{"compound": "Hg₃Sb₂", "space_group": "Pn3̄m", "method": "GGA-PBE", "volume [Å3/atom]": 33}
{"compound": "Co₂RhIr", "space_group": "P3m1", "method": "revPBE", "theoretical bandgap [eV]": 0.0}
{"compound": "C40 chromium disilicide", "method": "GGA-PBE", "lowest zone-centre optic mode frequency (negative when imaginary) [cm-1]": 201.8}
{"compound": "InZn", "space_group": "Pmma", "system": "on the lattice of MgZn", "method": "GGA-PBEsol", "remark": "doubtful", "mean Fermi velocity ⟨vF⟩ [10⁵ m/s]": 13.32}